Calculated properties

gaseous CoCp(CO)(NH3)⁺, doublet, cation of: ammine(carbonyl)(cyclopentadienyl)cobalt by ωB97X-D3(BJ) -> shortest Co-C distance (center to ligand) 1.843 Å, longest Co-C distance (center to ligand) 2.135 Å, Co-N distance 1.995 Å, C-Co-Cp angle 125 degrees, C-Co-N angle 100 degrees, Cp-Co-N angle 133 degrees
gaseous Co(MeCp)(cod), cod: 1,5-cyclooctadiene by PBE0-D3(BJ) -> shortest Co-C distance (centre to ligand) 1.994 Å, longest Co-C distance (centre to ligand) 2.092 Å, intrinsic atomic orbital charge on the central Co 0.84 e, Bader charge on the central Co 0.64 e